[r²SCAN] amorphous Ga-Zn oxide (Ga:Zn = 2:1), O atom (of a hydroxyl; neighbours Ga at 1.85 Å (which has 4 O), Ga at 2.09 Å (5 O); H at 0.987 Å; 0.99 Å from the defect) at interstitial H (charge +1; as a hydroxyl; nearest metals Ga at 2.3 Å, Ga at 2.4 Å, Ga at 2.6 Å, Zn at 2.6 Å and Zn at 3.0 Å) (remark: not checked against measurements; a learned potential made the glass; without the cell's charged background, about 0.2 eV higher per unit of positive charge; with the core hole its sign may differ): initial-state oxygen 1s core-electron binding energy minus its mean value in the film without defects = 0.40 eV, ΔEB(O 1s, initial state) with respect to the same site in the defect-free cell = 0.62 eV
[r²SCAN] a-InZnO (In:Zn = 1:5), O atom (of a hydroxyl; neighbours Zn at 2.02 Å (which has 4 O), In at 2.21 Å (6 O), In at 2.42 Å (5 O); H at 0.986 Å; 0.99 Å from the defect) at interstitial H (charge -1; as a hydroxyl; nearest metals Zn at 2.5 Å, Zn at 2.5 Å, Zn at 2.6 Å, Zn at 2.7 Å and In at 2.9 Å) (remark: not checked against measurements; a learned potential made the glass; it may ionize in a larger cell; metals trap two of the electrons, and in HSE06 such forms are almost never as stable as charge +1; includes a lasting rearrangement of the glass; without the cell's charged background, about 0.2 eV higher per unit of positive charge; with the core hole its sign may differ): initial-state oxygen 1s core-electron binding energy minus its mean value in the film without defects = 0.95 eV, ΔEB(O 1s, initial state) with respect to the same site in the defect-free cell = 0.88 eV
[r²SCAN] a-InZnO (In:Zn = 1:3), O atom (bonded to 1 In and 3 Zn; 3.88 Å from the defect) at interstitial H (charge -1; as a hydroxyl; nearest metals Zn at 2.4 Å, Zn at 2.4 Å, Zn at 2.7 Å, Zn at 2.8 Å and Zn at 2.9 Å) (remark: not checked against measurements; a learned potential made the glass; it may ionize in a larger cell; metals trap two of the electrons, and in HSE06 such forms are almost never as stable as charge +1; includes a lasting rearrangement of the glass; without the cell's charged background, about 0.2 eV higher per unit of positive charge; with the core hole its sign may differ): initial-state oxygen 1s core-electron binding energy minus its mean value in the film without defects = 0.00 eV, ΔEB(O 1s, initial state) with respect to the same site in the defect-free cell = 0.14 eV
[r²SCAN] a-InGaZnO (In:Ga:Zn = 1:3:2), O atom (bonded to 1 In, 1 Ga and 1 Zn; 2.91 Å from the defect) at an O vacancy with one H 3.6 Å away (charge -1; as H on metal; the missing O was bonded to 1 Ga and 3 Zn; the metals nearest to the vacant site are Zn at 1.2 Å, Ga at 1.6 Å, Zn at 2.4 Å, Ga at 3.0 Å and Ga at 3.5 Å) (remark: not checked against measurements; a learned potential made the glass; metals trap two of the electrons, and in HSE06 such forms are almost never as stable as charge +1; without the cell's charged background, about 0.2 eV higher per unit of positive charge; with the core hole its sign may differ): initial-state oxygen 1s core-electron binding energy minus its mean value in the film without defects = -0.20 eV, ΔEB(O 1s, initial state) with respect to the same site in the defect-free cell = 0.04 eV
[r²SCAN] amorphous In-Ga-Zn oxide (In:Ga:Zn = 1:3:6), O atom (bonded to 1 Ga and 2 Zn; 3.37 Å from the defect) at an O vacancy holding one H (charge +1; as H on metal; the missing O was bonded to 1 Ga and 3 Zn; nearest metals Ga at 1.7 Å, Zn at 2.0 Å, Zn at 2.1 Å, Zn at 2.6 Å and Zn at 3.4 Å) (remark: not checked against measurements; a learned potential made the glass; without the cell's charged background, about 0.2 eV higher per unit of positive charge; with the core hole its sign may differ): initial-state oxygen 1s core-electron binding energy minus its mean value in the film without defects = -0.23 eV, ΔEB(O 1s, initial state) with respect to the same site in the defect-free cell = -0.01 eV
[r²SCAN] a-InGaZnO (In:Ga:Zn = 3:2:1), O atom (bonded to 1 In, 1 Ga and 2 Zn; 3.60 Å from the defect) at an O vacancy holding one H (charge +1; as H on metal; the missing O was bonded to 1 In, 2 Ga and 1 Zn; nearest metals Ga at 1.9 Å, In at 2.4 Å, Zn at 2.5 Å, Ga at 2.6 Å and Ga at 3.5 Å) (remark: not checked against measurements; a learned potential made the glass; without the cell's charged background, about 0.2 eV higher per unit of positive charge; with the core hole its sign may differ): initial-state oxygen 1s core-electron binding energy minus its mean value in the film without defects = 0.66 eV, ΔEB(O 1s, initial state) with respect to the same site in the defect-free cell = 0.10 eV
[r²SCAN] a-InGaZnO (In:Ga:Zn = 1:4:1), O atom (bonded to 1 In and 2 Ga; 2.93 Å from the defect) at an O vacancy holding two H (charge +2; as one H on metal and a hydroxyl; the missing O was bonded to 1 In, 1 Ga and 1 Zn; nearest metals Ga at 2.0 Å, In at 2.2 Å, Zn at 2.2 Å, Ga at 3.2 Å and Ga at 3.8 Å) (remark: not checked against measurements; a learned potential made the glass; without the cell's charged background, about 0.2 eV higher per unit of positive charge; with the core hole its sign may differ): initial-state oxygen 1s core-electron binding energy minus its mean value in the film without defects = 0.44 eV, ΔEB(O 1s, initial state) with respect to the same site in the defect-free cell = 0.25 eV
[r²SCAN] amorphous In-Zn oxide (In:Zn = 2:1), O atom (bonded to 2 In and 1 Zn; 3.30 Å from the defect) at an O vacancy holding one H (charge -1; as H on metal; the missing O was bonded to 3 In and 1 Zn; nearest metals In at 1.8 Å, In at 2.3 Å, Zn at 2.7 Å, In at 3.7 Å and In at 3.8 Å) (remark: not checked against measurements; a learned potential made the glass; it may ionize in a larger cell; metals trap two of the electrons, and in HSE06 such forms are almost never as stable as charge +1; without the cell's charged background, about 0.2 eV higher per unit of positive charge; with the core hole its sign may differ): initial-state oxygen 1s core-electron binding energy minus its mean value in the film without defects = -0.17 eV, ΔEB(O 1s, initial state) with respect to the same site in the defect-free cell = -0.19 eV
[r²SCAN] a-InGaO (In:Ga = 1:5), O atom (bonded to 2 In and 1 Ga; 2.91 Å from the defect) at interstitial H (charge -1; as H on metal; nearest metals In at 1.8 Å, In at 2.0 Å, Ga at 2.8 Å, Ga at 2.8 Å and In at 3.2 Å) (remark: not checked against measurements; a learned potential made the glass; usually not the lowest form at this charge; includes a lasting rearrangement of the glass; without the cell's charged background, about 0.2 eV higher per unit of positive charge; with the core hole its sign may differ): initial-state oxygen 1s core-electron binding energy minus its mean value in the film without defects = -0.27 eV, ΔEB(O 1s, initial state) with respect to the same site in the defect-free cell = -0.01 eV
[r²SCAN] amorphous InGaZnO4 of low density (5.24 g/cm³), O atom (bonded to 1 In, 1 Ga and 1 Zn; 3.22 Å from the defect) at an O vacancy with one H 2.6 Å away (charge -1; as H on metal; the missing O was bonded to 2 In and 2 Zn; the metals nearest to the vacant site are In at 1.6 Å, In at 2.0 Å, Zn at 2.2 Å, Zn at 2.3 Å and Ga at 3.4 Å) (remark: not checked against measurements; a learned potential made the glass; metals trap two of the electrons, and in HSE06 such forms are almost never as stable as charge +1; without the cell's charged background, about 0.2 eV higher per unit of positive charge; with the core hole its sign may differ): initial-state oxygen 1s core-electron binding energy minus its mean value in the film without defects = -0.42 eV, ΔEB(O 1s, initial state) with respect to the same site in the defect-free cell = -0.37 eV
[r²SCAN] a-InGaZnO (In:Ga:Zn = 2:1:2), O atom (bonded to 2 In and 1 Zn; 3.11 Å from the defect) at an O vacancy (charge 0; the missing O was bonded to 2 In and 1 Zn; nearest metals In at 1.7 Å, In at 1.9 Å, Zn at 2.0 Å, Zn at 2.9 Å and Ga at 3.6 Å) (remark: not checked against measurements; a learned potential made the glass; with the core hole its sign may differ): initial-state oxygen 1s core-electron binding energy minus its mean value in the film without defects = -0.64 eV, ΔEB(O 1s, initial state) with respect to the same site in the defect-free cell = 0.07 eV
[r²SCAN] amorphous In-Ga-Zn oxide (In:Ga:Zn = 4:1:1), O atom (bonded to 4 In; 2.80 Å from the defect) at an O vacancy holding two H (charge 0; as two H on metals; the missing O was bonded to 4 In; nearest metals In at 2.1 Å, In at 2.2 Å, In at 2.3 Å, In at 2.4 Å and Ga at 3.2 Å) (remark: not checked against measurements; a learned potential made the glass; with the core hole its sign may differ): initial-state oxygen 1s core-electron binding energy minus its mean value in the film without defects = 0.03 eV, ΔEB(O 1s, initial state) with respect to the same site in the defect-free cell = -0.14 eV
[r²SCAN] a-InGaZnO (In:Ga:Zn = 5:1:3), O atom (bonded to 4 In; 3.38 Å from the defect) at an O vacancy with one H 3.8 Å away (charge -1; as H on metal; the missing O was bonded to 1 Ga and 2 Zn; the metals nearest to the vacant site are In at 1.6 Å, In at 1.8 Å, Zn at 1.9 Å, Zn at 3.5 Å and In at 3.6 Å) (remark: not checked against measurements; a learned potential made the glass; it may ionize in a larger cell; metals trap two of the electrons, and in HSE06 such forms are almost never as stable as charge +1; without the cell's charged background, about 0.2 eV higher per unit of positive charge; with the core hole its sign may differ): initial-state oxygen 1s core-electron binding energy minus its mean value in the film without defects = 0.03 eV, ΔEB(O 1s, initial state) with respect to the same site in the defect-free cell = -0.01 eV
[r²SCAN] a-InGaO (In:Ga = 3:1), O atom (bonded to 3 In and 1 Ga; 2.47 Å from the defect) at interstitial H (charge +1; as a hydroxyl; nearest metals Ga at 2.5 Å, In at 2.5 Å, In at 2.6 Å, In at 2.6 Å and In at 3.1 Å) (remark: not checked against measurements; a learned potential made the glass; without the cell's charged background, about 0.2 eV higher per unit of positive charge; with the core hole its sign may differ): initial-state oxygen 1s core-electron binding energy minus its mean value in the film without defects = 0.17 eV, ΔEB(O 1s, initial state) with respect to the same site in the defect-free cell = 0.00 eV
[r²SCAN] amorphous Ga-Zn oxide (Ga:Zn = 1:5), O atom (bonded to 3 Zn; 2.73 Å from the defect) at an O vacancy with one H 2.6 Å away (charge -1; as H on metal; the missing O was bonded to 1 Ga and 2 Zn; the metals nearest to the vacant site are Zn at 1.4 Å, Zn at 1.5 Å, Zn at 1.8 Å, Ga at 2.5 Å and Zn at 2.9 Å) (remark: not checked against measurements; a learned potential made the glass; it may ionize in a larger cell; metals trap two of the electrons, and in HSE06 such forms are almost never as stable as charge +1; without the cell's charged background, about 0.2 eV higher per unit of positive charge; with the core hole its sign may differ): initial-state oxygen 1s core-electron binding energy minus its mean value in the film without defects = -0.62 eV, ΔEB(O 1s, initial state) with respect to the same site in the defect-free cell = -0.21 eV
[r²SCAN] a-InGaZnO (In:Ga:Zn = 10:1:1), O atom (bonded to 3 In and 1 Ga; 3.37 Å from the defect) at an O vacancy with one H 3.6 Å away (charge -1; as H on metal; the missing O was bonded to 3 In and 1 Zn; the metals nearest to the vacant site are In at 1.7 Å, In at 2.0 Å, In at 2.3 Å, In at 3.5 Å and In at 3.9 Å) (remark: not checked against measurements; a learned potential made the glass; it may ionize in a larger cell; metals trap two of the electrons, and in HSE06 such forms are almost never as stable as charge +1; without the cell's charged background, about 0.2 eV higher per unit of positive charge; with the core hole its sign may differ): initial-state oxygen 1s core-electron binding energy minus its mean value in the film without defects = 0.34 eV, ΔEB(O 1s, initial state) with respect to the same site in the defect-free cell = 0.03 eV